DFT (r2SCAN) gives Pd8SnP2 (C2/m) (remark: metallic, and in good metals electrons carry most of the heat) a B/G ratio of 4.36, a longitudinal sound velocity of 4.63 km/s, a transverse sound velocity of 1.94 km/s, an average acoustic velocity of 2.20 km/s, a Debye temperature of 263 K and an amorphous limit of the lattice thermal conductivity of 0.77 W/m·K.

DFT (r2SCAN) gives Ti3IrSe6 (R-3) (remark: metallic, and in good metals electrons carry most of the heat) a B/G ratio of 1.49, a longitudinal sound velocity of 4.69 km/s, a transverse sound velocity of 2.79 km/s, an average acoustic velocity of 3.09 km/s, a Debye temperature of 341 K and an amorphous limit of the lattice thermal conductivity of 0.78 W/m·K.

DFT (r2SCAN) gives Rh2Se3 (Pbcn) a B/G ratio of 1.99, a longitudinal sound velocity of 5.28 km/s, a transverse sound velocity of 2.89 km/s, an average acoustic velocity of 3.23 km/s, a Debye temperature of 364 K and an amorphous limit of the lattice thermal conductivity of 0.89 W/m·K.

DFT (r2SCAN) gives AgCu2GaS4 (Pmn2_1) (remark: metallic, and in good metals electrons carry most of the heat) a B/G ratio of 3.99, a longitudinal sound velocity of 4.75 km/s, a transverse sound velocity of 2.06 km/s, an average acoustic velocity of 2.32 km/s, a Debye temperature of 258 K and an amorphous limit of the lattice thermal conductivity of 0.69 W/m·K.

DFT (r2SCAN) predicts that VNi6Pt2 (C2/m) (remark: metallic, and in good metals electrons carry most of the heat) has a B/G ratio of 2.26, a longitudinal sound velocity of 5.41 km/s, a transverse sound velocity of 2.86 km/s, an average acoustic velocity of 3.19 km/s, a Debye temperature of 417 K and an amorphous limit of the lattice thermal conductivity of 1.2 W/m·K.

r2SCAN+U predicts that BaV6O11 (Cmcm) has a B/G ratio of 2.30, a longitudinal sound velocity of 7.54 km/s, a transverse sound velocity of 3.96 km/s, an average acoustic velocity of 4.42 km/s, a Debye temperature of 594 K and an amorphous limit of the lattice thermal conductivity of 1.7 W/m·K.

DFT (r2SCAN) gives MgCoIn (Pmmm) (remark: metallic, and in good metals electrons carry most of the heat) a B/G ratio of 1.54, a longitudinal sound velocity of 4.85 km/s, a transverse sound velocity of 2.86 km/s, an average acoustic velocity of 3.17 km/s, a Debye temperature of 352 K and an amorphous limit of the lattice thermal conductivity of 0.82 W/m·K.

DFT (r2SCAN) gives Ta5FeRu6 (Immm) (remark: metallic, and in good metals electrons carry most of the heat) a B/G ratio of 2.65, a longitudinal sound velocity of 5.26 km/s, a transverse sound velocity of 2.63 km/s, an average acoustic velocity of 2.95 km/s, a Debye temperature of 354 K and an amorphous limit of the lattice thermal conductivity of 0.95 W/m·K.

DFT (r2SCAN) predicts that CaScSe2 (P4/nmm) (remark: metallic, and in good metals electrons carry most of the heat) has a B/G ratio of 1.55, a longitudinal sound velocity of 5.28 km/s, a transverse sound velocity of 3.11 km/s, an average acoustic velocity of 3.45 km/s, a Debye temperature of 361 K and an amorphous limit of the lattice thermal conductivity of 0.79 W/m·K.

DFT (r2SCAN) predicts that BaCaMg2Si2 (P-3m1) (remark: metallic, and in good metals electrons carry most of the heat) has a B/G ratio of 1.35, a longitudinal sound velocity of 5.42 km/s, a transverse sound velocity of 3.31 km/s, an average acoustic velocity of 3.66 km/s, a Debye temperature of 367 K and an amorphous limit of the lattice thermal conductivity of 0.76 W/m·K.

DFT (r2SCAN) gives Ti10Sn6B (P-31m) (remark: metallic, and in good metals electrons carry most of the heat) a B/G ratio of 1.72, a longitudinal sound velocity of 5.64 km/s, a transverse sound velocity of 3.23 km/s, an average acoustic velocity of 3.59 km/s, a Debye temperature of 408 K and an amorphous limit of the lattice thermal conductivity of 0.98 W/m·K.

DFT (r2SCAN) predicts that FeNi4Pt (Cmmm) (remark: metallic, and in good metals electrons carry most of the heat) has a B/G ratio of 2.18, a longitudinal sound velocity of 5.50 km/s, a transverse sound velocity of 2.94 km/s, an average acoustic velocity of 3.28 km/s, a Debye temperature of 430 K and an amorphous limit of the lattice thermal conductivity of 1.2 W/m·K.

r2SCAN+rVV10 gives Cs2SiSe3 (C2/m) a B/G ratio of 2.29, a longitudinal sound velocity of 2.53 km/s, a transverse sound velocity of 1.33 km/s, an average acoustic velocity of 1.48 km/s, a Debye temperature of 133 K and an amorphous limit of the lattice thermal conductivity of 0.26 W/m·K.

DFT (r2SCAN) gives zircon-type ThSiO4 a B/G ratio of 2.91, a longitudinal sound velocity of 6.23 km/s, a transverse sound velocity of 3.02 km/s, an average acoustic velocity of 3.40 km/s, a Debye temperature of 425 K and an amorphous limit of the lattice thermal conductivity of 1.2 W/m·K.

DFT (r2SCAN) gives SrAu4Ge2 (C2/m) (remark: metallic, and in good metals electrons carry most of the heat) a B/G ratio of 3.65, a longitudinal sound velocity of 3.08 km/s, a transverse sound velocity of 1.38 km/s, an average acoustic velocity of 1.56 km/s, a Debye temperature of 167 K and an amorphous limit of the lattice thermal conductivity of 0.42 W/m·K.

DFT (r2SCAN) predicts that Zr3TiZn4 (P4/mmm) (remark: metallic, and in good metals electrons carry most of the heat) has a B/G ratio of 2.13, a longitudinal sound velocity of 5.17 km/s, a transverse sound velocity of 2.78 km/s, an average acoustic velocity of 3.10 km/s, a Debye temperature of 355 K and an amorphous limit of the lattice thermal conductivity of 0.88 W/m·K.

DFT (r2SCAN) gives Pd7Au (Fm-3m) (remark: metallic, and in good metals electrons carry most of the heat) a B/G ratio of 3.35, a longitudinal sound velocity of 4.42 km/s, a transverse sound velocity of 2.05 km/s, an average acoustic velocity of 2.30 km/s, a Debye temperature of 276 K and an amorphous limit of the lattice thermal conductivity of 0.77 W/m·K.

DFT (r2SCAN) gives Sr4InSi3 (Pmm2) (remark: metallic, and in good metals electrons carry most of the heat) a B/G ratio of 1.33, a longitudinal sound velocity of 4.66 km/s, a transverse sound velocity of 2.86 km/s, an average acoustic velocity of 3.15 km/s, a Debye temperature of 302 K and an amorphous limit of the lattice thermal conductivity of 0.60 W/m·K.

r2SCAN+rVV10 gives Cu3P2S8 (P-3m1) a B/G ratio of 1.55, a longitudinal sound velocity of 3.56 km/s, a transverse sound velocity of 2.09 km/s, an average acoustic velocity of 2.32 km/s, a Debye temperature of 251 K and an amorphous limit of the lattice thermal conductivity of 0.57 W/m·K.

r2SCAN+rVV10 gives SrInSe2 (P4/mmm) (remark: metallic, and in good metals electrons carry most of the heat) a B/G ratio of 2.37, a longitudinal sound velocity of 3.84 km/s, a transverse sound velocity of 2.00 km/s, an average acoustic velocity of 2.24 km/s, a Debye temperature of 220 K and an amorphous limit of the lattice thermal conductivity of 0.47 W/m·K.

r2SCAN+rVV10 gives MgIn2Te4 (I-4) a B/G ratio of 1.92, a longitudinal sound velocity of 3.01 km/s, a transverse sound velocity of 1.67 km/s, an average acoustic velocity of 1.86 km/s, a Debye temperature of 169 K and an amorphous limit of the lattice thermal conductivity of 0.33 W/m·K.

r2SCAN+rVV10 gives C27H34N6RuSi3 (R3) a B/G ratio of 2.45, a longitudinal sound velocity of 3.13 km/s, a transverse sound velocity of 1.61 km/s, an average acoustic velocity of 1.81 km/s, a Debye temperature of 248 K and an amorphous limit of the lattice thermal conductivity of 0.76 W/m·K.

DFT (r2SCAN) gives LaRuZn2 (Pnma) (remark: metallic, and in good metals electrons carry most of the heat) a B/G ratio of 3.15, a longitudinal sound velocity of 3.93 km/s, a transverse sound velocity of 1.86 km/s, an average acoustic velocity of 2.09 km/s, a Debye temperature of 231 K and an amorphous limit of the lattice thermal conductivity of 0.59 W/m·K.

DFT (r2SCAN) predicts that Ta2VRh (Ama2) (remark: metallic, and in good metals electrons carry most of the heat) has a B/G ratio of 2.07, a longitudinal sound velocity of 5.33 km/s, a transverse sound velocity of 2.89 km/s, an average acoustic velocity of 3.22 km/s, a Debye temperature of 382 K and an amorphous limit of the lattice thermal conductivity of 0.98 W/m·K.